First-principles data

- tetragonal Cr2LaSi2 [No. 139], -0.8% uniaxial deformation along [110]: GGA-PBEsol magnetization M 0.00 μ_B/atom
- M'-type TaYO4, shear strain of +3.6% between the [100] and [010] directions: GGA-PBEsol total energy per atom referenced to zero strain 3.563 meV/atom, shear stress τ 2.616 GPa
- cubic AlBaBr6 [No. 225]: GGA-PBEsol ΔEf -1.33 eV/atom
- La4SiGeBr4 [P2/m], +2.4% shear strain between [100] and [010]: HSE06+D3 calculated minimum direct band gap 0.673 eV, total energy per atom referenced to zero strain 1.536 meV/atom, shear stress τ 0.601 GPa
- trigonal Ga5InP2As4 [No. 156]: r²SCAN calculated minimum direct band gap 0.484 eV
- cubic UCoBa2O6 [No. 225]: HSE (remark: doubtful) calculated VBM–CBM gap 0.00 eV
- cubic GaHf3C [No. 221]: r²SCAN polycrystalline longitudinal elastic wave velocity vl 4.732 km s⁻¹, polycrystalline transverse sound velocity 2.616 km s⁻¹, θD from elastic constants 335.1 K
- Zr2Nb4FeAs2 [Amm2]: DFT-LDA calculated VBM–CBM gap 0.00 eV
- orthorhombic Ni2Co3Fe [No. 65]: GGA-PBEsol (remark: without LO-TO splitting) highest Γ-point phonon frequency 279 1/cm
- tetragonal Ni7W [No. 139]: r²SCAN V/N 11.1 Å3/atom
- full-Heusler FeCo2Ge: HSE V/N 11.7 Å3/atom
- cubic AgPd7 [No. 225]: EAM (force field) V/N 14.9 Å3/atom